Calculated properties

Q: What does GGA-PBEsol give for zirconium niobium oxide (ZrNbO₄) [R-3m]?
A: The E_form is -2.95 eV atom⁻¹.

Task: estimate the GGA-PBEsol result for In₈P₃Sb₅ [Cm] (Cm order with 42% unlike pairs).
Answer: E_form -0.09 eV atom⁻¹

Q: What does GGA-PBEsol give for Co₇Ag intermetallic [Fmm2]?
A: The E_form is 0.20 eV atom⁻¹.

Q: What does GGA-PBEsol give for magnesium lead mercury selenide (Mg₂PbHg₄Se₇) [R3m]?
A: The E_form is -0.48 eV atom⁻¹.

Q: What does HSE give for Ir8Li3HgGe4 [I4/mmm]?
A: The E_form is -0.23 eV atom⁻¹.

Q: What does GGA-PBEsol give for La₄ZnAg₂Ga intermetallic [R3m] (R3m order with 75% unlike pairs)?
A: The E_form is -0.32 eV atom⁻¹.

Task: estimate the HSE result for AlPSSe₃ [P1].
Answer: E_form -0.52 eV atom⁻¹

Q: What does TPSS give for As₄BIn₄P [Imm2] (remark: doubtful: it includes the strain energy of another functional's geometry)?
A: The E_form is -0.01 eV atom⁻¹.